When rock salt ZnO with Mg on 50% of the cation sites (stress-free, one quasi-random Zn24Mg24O48 cell) is calculated with r2SCAN+rVV10 (remark: this method missed its lab check), the E − E_wz is -53.8 meV per formula unit.
We ran r2SCAN on an In atom (bonded to 5 O; 3.74 Å from the defect) at interstitial H (charge -1; as H on metal; nearest metals In at 1.7 Å, Zn at 2.5 Å, Ga at 2.7 Å, Ga at 2.7 Å and Ga at 3.6 Å) in amorphous InGaZnO4 generated with a cooling rate of 3 K/ps (remark: such values missed their lab check, which had only other elements; a learned potential made the glass; usually not the lowest form at this charge; includes a lasting rearrangement of the glass) and found that its C_Q(¹¹⁵In) is 300 MHz and its EFG asymmetry parameter η is 0.53.
We ran HSE06 on a H_{i} center in w-aluminum nitride (charge 0, spin 1/2, about C3v symmetry, nucleus: N with 4 Al at 1.88 to 1.90 Å, 2.33 Å from the atom with the most spin, mean of 3 alike) (remark: this charge is never the stable one) and found that its ¹⁴N isotropic hyperfine coupling constant is 7.99 MHz, its nitrogen-14 anisotropic hyperfine parameter (A∥ − a)/2 is 2.96 MHz, its quadrupolar coupling constant C_Q for nitrogen-14 is -0.03 MHz, its N↑ − N↓ in the atom's Voronoi cell is 0.052 electrons, its atomic s spin population ρ_s (PAW sphere) is 0.003 electrons and its local p-channel spin population (PAW-sphere projection) is 0.036 electrons.
When a Zn atom (bonded to 4 O at 1.85 to 2.05 Å) in amorphous mixed oxide of indium, gallium and zinc in the atomic proportions 2:1:2 (defect-free, quenched sample 2) is calculated with r2SCAN with semicore states (remark: such values missed their lab check; a learned potential made the glass), the ⁶⁷Zn NMR quadrupolar coupling parameter C_Q is -24.9 MHz.
We ran HSE06 ΔSCF on r2SCAN geometries on the O_{i}-Zr_{Si} complex in α-quartz silica (charge -2, atom: Si with 5 O at 1.68 to 1.78 Å, 1.7 Å from the defect) (remark: such values missed their lab check; the frozen core may make Si's shifts 10 to 20% too large) and found that its ΔBE(Si 2p) vs. defect-free bulk is -2.22 eV.
We ran transition-state theory on r2SCAN+rVV10 on the reaction Mo(CO)6 → Mo(CO)5* + CO* at a full inhibitor layer of 1,3-dimethylimidazol-2-ylidene (bound by IMe → C5H7N2* + ½ H2; 2.6 per nm²) on clean (110) facet of Mo (1.54 nm² cell, gas at 10 Pa) (remark: not checked against measurements; an unconfirmed saddle; the inhibitors move aside, over an unknown barrier; with estimated vibrations) and found that its log10 of the net rate per site in s⁻¹ at 150 °C, for this reaction in the absence of competing ones is -14.5, its log10 of the net rate per site in s⁻¹ at 250 °C, for this reaction in the absence of competing ones is -12.4 and its log10 of the net rate per site in s⁻¹ at 350 °C, for this reaction in the absence of competing ones is -11.0.
When the band of the umbrella of CH3 bonded to Si (3 modes per cell) at the reacting site after the step Si-H* + SiMe3(NMe2) → Si-SiMe3* + HNMe2 on H-terminated Si(110) (one H per surface Si atom) (1.3 nm² cell) is calculated with PBEsol (remark: the product may have lower forms), the harmonic vibrational frequency (intensity-weighted average) is 1199 cm^-1.
We ran B3LYP-D4/C-PCM on the second intermediate in the aqueous cleavage of the Si-Si bond of Si(SiH3)F2-SiH3 (a cluster model of silicon) by water (helped by F⁻) (3 further explicit waters, etchant at 1 mol/L, associative path; at this point: with the bond broken and a new group on the center) and found that its r(Si–Si_leaving) is 4.224 Å, its silicon–oxygen distance in the new bond is 1.619 Å and its bond angle between the newly attached and departing groups is 91 deg.